First-principles data

Compound	Symmetry	System	Theory	Remark	Maximum zone-center phonon frequency (no LO-TO splitting) [cm^-1]
HfMnRu$_2$	P4/mmm, No. 123	in the NbMnRu$_2$ lattice	r2SCAN	without LO-TO splitting	258
Cu$_2$MnSiSe$_4$	I$\bar{4}$2m, No. 121	(001) biaxial strain, ε = +0.8%	SevenNet-0 (machine-learned potential)	without LO-TO splitting	359
ordered Sn$_{0.25}$Ge$_{0.75}$S$_{0.5}$Se$_{0.5}$	R3m, No. 160	under an applied pressure of 1.5 GPa	PBEsol	without LO-TO splitting	253
cubic Na$_3$Sb	Fm$\bar{3}$m, No. 225	uniaxially strained by -1% along [001]	PBEsol	without LO-TO splitting	171
LiSrP	P$\bar{6}$m2, No. 187	(11$\bar{2}$0) biaxial strain, ε = +1.2%	PBEsol	without LO-TO splitting	431
ZrAgAl	P$\bar{6}$m2, No. 187	uniaxially strained by +1.5% along [0001]	PBEsol	without LO-TO splitting	316
AgNCO	Cmcm, No. 63	(100) biaxial strain, ε = +1%	rVV10	without LO-TO splitting	2091
Hf$_2$SnS$_6$	P$\bar{3}$m1, No. 164	under an applied pressure of 1 GPa	rVV10	without LO-TO splitting	344